First-principles data

[r²SCAN+rVV10] RuAl(111)/Ru(0001) junction: work of separation = 4.64 J/m2, shortest film–substrate distance = 2.46 Å, contact potential difference Φ(RuAl) − Φ(Ru) = -0.764 eV
[r²SCAN+rVV10] AgCl(110)/SrUO₄(11-20) junction, coincidence cell 2: work of separation = 0.964 J/m2, shortest film–substrate distance = 2.22 Å, interface dipole = 3.20 eV
[r²SCAN+rVV10] Sb(0001)/ZrMo₂(100) junction: work of separation = 2.96 J/m2, shortest film–substrate distance = 2.77 Å, contact potential difference Φ(Sb) − Φ(ZrMo₂) = 0.346 eV
[r²SCAN+rVV10] P63/mmc La(0001) on Pm-3m ScF3(110) (remark: this method failed a lab check: work of separation): work of separation = 1.09 J/m2
[r²SCAN+rVV10] Rh(100)/KH(100) junction: shortest film–substrate distance = 1.66 Å, interface dipole = 4.91 eV
[r²SCAN+rVV10] HfN(100)/VIr₃(110) junction: work of separation = 3.70 J/m2, shortest film–substrate distance = 2.30 Å, contact potential difference Φ(HfN) − Φ(VIr₃) = -2.55 eV
[HSE06+SOC] junction between Al₀.₅₆₂₅Ga₀.₄₃₇₅P₀.₁₈₇₅Sb₀.₈₁₂₅ and InAs₀.₅₆₂₅P₀.₀₆₂₅Sb₀.₃₇₅ (substrate: Al₀.₅₆₂₅Ga₀.₄₃₇₅Sb(001)) (remark: a layer has next to no gap): conduction band lineup (InAs₀.₅₆₂₅P₀.₀₆₂₅Sb₀.₃₇₅ measured from Al₀.₅₆₂₅Ga₀.₄₃₇₅P₀.₁₈₇₅Sb₀.₈₁₂₅) = -0.973 eV, valence band lineup (Al₀.₅₆₂₅Ga₀.₄₃₇₅P₀.₁₈₇₅Sb₀.₈₁₂₅ measured from InAs₀.₅₆₂₅P₀.₀₆₂₅Sb₀.₃₇₅) = -0.0715 eV, calculated energy gap of Al₀.₅₆₂₅Ga₀.₄₃₇₅P₀.₁₈₇₅Sb₀.₈₁₂₅ = 1.08 eV
[r²SCAN+rVV10 with HSE06 band edges] SiO₂(0001) (quartz structure)/Ir(111) interface: n-type SBH = 3.43 eV
[HSE06+SOC] In0.25Ga0.75As0.1875Sb0.8125/Al0.5625Ga0.4375Sb on GaSb(001): conduction band lineup (Al₀.₅₆₂₅Ga₀.₄₃₇₅Sb measured from In₀.₂₅Ga₀.₇₅As₀.₁₈₇₅Sb₀.₈₁₂₅) = 0.698 eV, valence band lineup (In₀.₂₅Ga₀.₇₅As₀.₁₈₇₅Sb₀.₈₁₂₅ measured from Al₀.₅₆₂₅Ga₀.₄₃₇₅Sb) = 0.199 eV, calculated energy gap of In₀.₂₅Ga₀.₇₅As₀.₁₈₇₅Sb₀.₈₁₂₅ = 0.335 eV, calculated energy gap of Al₀.₅₆₂₅Ga₀.₄₃₇₅Sb = 1.23 eV
[r²SCAN+rVV10] SnSe₂(0001)/Si(111) junction: shortest film–substrate distance = 2.30 Å
[r²SCAN with HSE06 band edges] Al₃Ni deposited on amorphous ZrO₂ (remark: a learned potential made the glass; doubtful): p-type SBH = 4.25 eV
[r²SCAN+rVV10] BN on MoSi2N4: interfacial binding energy (Eb) = 19.3 meV/Å^2, interlayer distance d = 3.31 Å, interface dipole = -0.0418 eV
[r²SCAN+rVV10 with HSE06 band edges] LaMg(110)/rhombohedral InSe(0001) Schottky contact (remark: this method failed a lab check: a barrier's change between two metals on one substrate): n-type SBH = 0.532 eV, p-type SBH = 0.592 eV
[r²SCAN+rVV10] HfO₂(110) (polar orthorhombic hafnia structure)/Ir(001) interface: equilibrium interfacial distance d0 = 2.07 Å
[r²SCAN+rVV10] InSb(100)/PbS(100) junction: work of separation = 0.490 J/m2, shortest film–substrate distance = 2.66 Å, interface dipole = 0.672 eV
[DFT-r2SCAN] AuSr deposited on amorphous HfO₂ (remark: a learned potential made the glass): vacuum WF of the gate electrode with the dielectric removed = 2.58 eV, work of separation W_sep without relaxation = 2.08 J/m2
[r²SCAN+rVV10] Ta₂Ni(211)/InSb(110) junction (remark: this method failed a lab check: work of separation): work of separation = 2.36 J/m2
[r²SCAN+rVV10] ZrN(100)/AgLaOS(001) junction: shortest film–substrate distance = 2.23 Å, interface dipole = -1.88 eV
[r²SCAN+rVV10] LaS(100)/MgMoN₂(10-12) junction (remark: this method failed a lab check: work of separation): work of separation = 1.74 J/m2
[r²SCAN with HSE06 band edges] Yb₃Ge₅ in contact with Si(111): n-type SBH = 0.266 eV, p-type SBH = 0.853 eV
[r²SCAN+rVV10 with HSE06 band edges] MnPt(110)/hexagonal CdS(10-10) Schottky contact (remark: this method failed a lab check: a barrier's change between two metals on one substrate): n-type SBH = 0.477 eV, p-type SBH = 1.71 eV
[HSE06 with r²SCAN's spin-orbit shift] bilayer with CaI₂ on top of SbI₃: calculated energy gap of SbI₃ = 2.42 eV, calculated energy gap of CaI₂ = 4.65 eV
[r²SCAN+rVV10] Pnnm Pd2B(101) on P21/c La2Si2O7(011) (remark: this method failed a lab check: work of separation): work of separation = 1.01 J/m2
[r²SCAN+rVV10] CuGaO₂(01-12)/Xe(100) junction: work of separation = 0.223 J/m2, shortest film–substrate distance = 3.41 Å, interface dipole = 0.358 eV